formula  space group  system  theory  result
NaAuF6  R-3  -  SevenNet-0+D3(BJ) (machine-learned potential)  lowest optical phonon at the zone centre (negative if imaginary) -78.60 cm⁻¹
Rb2AuBi  No. 63  -  DFT (LDA)  lowest optical phonon at the zone centre (negative if imaginary) 28.37 cm⁻¹
Ti4ZnInN2  P-6m2  -1% uniaxial strain along [1-100]  DFT-r2SCAN  lowest optical phonon at the zone centre (negative if imaginary) 78.46 cm⁻¹
Zr2MoAu  No. 225  biaxially strained by +3% in the (001) plane, cell otherwise fixed  HISS  lowest optical phonon at the zone centre (negative if imaginary) 113.9 cm⁻¹
Ba2GaO4  I4/mmm  -  DFT-PBEsol  lowest optical phonon at the zone centre (negative if imaginary) 91.12 cm⁻¹; resistivity from phonons at 300 K (in the basal plane) 70.42 μΩ cm; resistivity from phonons at 300 K (along c) 75.34 μΩ cm; electron-phonon coupling constant λ 0.329; electrons' mean free path at 300 K 2.484 nm
Co5Pt  No. 65  -  EAM (force field)  lowest optical phonon at the zone centre (negative if imaginary) 128.4 cm⁻¹
NaMg2AlS4  No. 121  under biaxial strain of +2.4% in the (100) plane  DFT-r2SCAN  lowest optical phonon at the zone centre (negative if imaginary) 114.8 cm⁻¹; mean electronic relative permittivity 3.717; long-wavelength refractive index (mean over directions) 1.928
Al4NAs3  Amm2  +1% biaxial strain in the (010) plane  DFT-PBEsol  lowest optical phonon at the zone centre (negative if imaginary) 63.40 cm⁻¹